Calculated properties

| crystal | case | theory | remark | result |
|---|---|---|---|---|
| thermal ALD of TaSi2 on Si-terminated TaSi2(10-12) from TaH3Cp2, then SiH3Cl | doses: 10 Pa for 2 s then 100 Pa for 10 s, with 5 s purges | a mean-field microkinetic model on RPBE//rev-vdW-DF2 (worse than guessing on published processes) | this model missed its lab check; the model has no sink for the precursor's carbon, so any that stays limits growth; saturation is unsure, as dense layers rebuild the surface; no growth of TaSi2; that may be false, as this functional puts deposition too far uphill | net areal density of Si atoms added per cycle at 400 °C 0.00 atoms/nm²; net areal density of Ta atoms added per cycle at 400 °C 0.00 atoms/nm² |
| thermal ALD of Ni2Si on Ni-terminated δ-Ni2Si(100) (axes b < a < c) from Ni(iPr-amd)2, then SiH2Cl2 | doses: 10 Pa for 2 s then 100 Pa for 10 s, with 5 s purges, iPr-amd: N,N'-diisopropylacetamidinate | a mean-field microkinetic model on RPBE//rev-vdW-DF2 (worse than guessing on published processes) | this model missed its lab check; growth from the precursor alone may be false; the model has no sink for the precursor's carbon, so any that stays limits growth; some by-products' volatility is assumed; no growth of Ni2Si; that may be false, as this functional puts deposition too far uphill | net areal density of Si atoms added per cycle at 300 °C 0.0050 atoms/nm² |
| thermal atomic layer deposition of ZrSi2 on Si-terminated ZrSi2(021) (cell setting c < a < b) using ZrF4 followed by SiCl4 and then H2 | doses: 10 Pa for 2 s then 100 Pa for 10 s then 100 Pa for 10 s, with 5 s purges | a mean-field microkinetic model on r2SCAN+rVV10//rev-vdW-DF2 (worse than guessing on published processes) | this model missed its lab check; some by-products' volatility is assumed; no growth of ZrSi2; that may be false, as this functional puts deposition too far uphill | net areal density of Si atoms added per cycle at 200 °C 0.00 atoms/nm²; net areal density of Zr atoms added per cycle at 200 °C 0.00 atoms/nm²; net areal density of Si atoms added per cycle at 400 °C 0.0095 atoms/nm²; net areal density of Zr atoms added per cycle at 400 °C 0.0095 atoms/nm² |
| NiSi-on-NiSi(111) thermal ALD (Ni/Si-terminated starting surface, Ni(PF3)4 pulse then SiH4 pulse) | doses: 10 Pa for 2 s then 100 Pa for 10 s, with 5 s purges | a mean-field microkinetic model on optB88-vdW//rev-vdW-DF2 (worse than guessing on published processes) | this model missed its lab check; no growth of NiSi; that may be false, as this functional puts deposition too far uphill | net areal density of Si atoms added per cycle at 300 °C 0.0091 atoms/nm²; net areal density of Si atoms added per cycle at 400 °C 0.020 atoms/nm² |
| thermal-mode ALD of WSi2, step 1 WF6, step 2 SiH3Cl, on the Si-terminated tetragonal WSi2(112) growth surface | doses: 10 Pa for 2 s then 100 Pa for 10 s, with 5 s purges | a mean-field microkinetic model on RPBE//rev-vdW-DF2 (worse than guessing on published processes) | this model missed its lab check; some by-products' volatility is assumed; saturation is unsure, as dense layers rebuild the surface; no growth of WSi2; that may be false, as this functional puts deposition too far uphill | net areal density of Si atoms added per cycle at 200 °C -0.0057 atoms/nm² |
| thermal ALD of TiSi2 on Si/Ti-terminated C54-TiSi2(131) (axes a < b < c) from Ti(CH3)2Cp2, then SiH3Cl | doses: 10 Pa for 2 s then 100 Pa for 10 s, with 5 s purges | a mean-field microkinetic model on rev-vdW-DF2 (worse than guessing on published processes) | this model missed its lab check; the model has no sink for the precursor's carbon, so any that stays limits growth; saturation is unsure, as dense layers rebuild the surface; no growth of TiSi2, with solid SiC favoured; that may be false, as this functional puts deposition too far uphill; not yet steady | net areal density of Si atoms added per cycle at 300 °C 0.00 atoms/nm²; net areal density of Ti atoms added per cycle at 300 °C 0.00 atoms/nm² |
| thermal ALD of Ti5Si3 on Si/Ti-terminated Ti5Si3(0001) from Ti(N(CH3)2)2Cl2, then Si2H6 | doses: 10 Pa for 2 s then 100 Pa for 10 s, with 5 s purges | a mean-field microkinetic model on rev-vdW-DF2 (worse than guessing on published processes) | this model missed its lab check; growth from the precursor alone may be false; the model has no sink for the precursor's carbon, so any that stays limits growth; no growth of Ti5Si3; that may be false, as this functional puts deposition too far uphill | net areal density of Si atoms added per cycle at 200 °C 0.087 atoms/nm²; net areal density of Ti atoms added per cycle at 200 °C 0.043 atoms/nm² |
| thermal ALD of CoSi2 on Si-terminated CoSi2(111) from CoCp(CO)2, then SiH2I2 | doses: 10 Pa for 2 s then 100 Pa for 10 s, with 5 s purges | a mean-field microkinetic model on r2SCAN+rVV10//rev-vdW-DF2 (worse than guessing on published processes) | this model missed its lab check; growth from the precursor alone may be false; the model has no sink for the precursor's carbon, so any that stays limits growth; some by-products' volatility is assumed; no growth of CoSi2, with solid C favoured; that may be false, as this functional puts deposition too far uphill | net areal density of Si atoms added per cycle at 300 °C 0.025 atoms/nm² |